Calculated properties

polar o-ZrO2 co-doped on the cation sublattice with Gd (3.12%) and Ta (3.12%), zero stress, single Zr30GdTaO64 SQS, single domain, axis 1 ∥ long axis, axis 3 ∥ P (fluorite reference)
functional: r2SCAN meta-GGA
remark: not checked against measurements
stiffness coefficient C11: 341 GPa
stiffness coefficient C22: 382 GPa
stiffness coefficient C33: 373 GPa
stiffness coefficient C23: 125 GPa
stiffness coefficient C13: 99 GPa
stiffness coefficient C12: 131 GPa

gadolinium- and scandium-doped Pca2_1 ZrO2 with the two dopants on 3.12% and 3.12% of the cation sites respectively and 1.56% of the O sites vacant for charge compensation, zero stress, single Zr30GdScO63 SQS, single domain, axis 1 ∥ long axis, axis 3 ∥ P (fluorite reference)
functional: r2SCAN meta-GGA
remark: not checked against measurements
stiffness coefficient C11: 339 GPa
stiffness coefficient C22: 374 GPa
stiffness coefficient C33: 374 GPa
stiffness coefficient C23: 126 GPa
stiffness coefficient C13: 104 GPa
stiffness coefficient C12: 135 GPa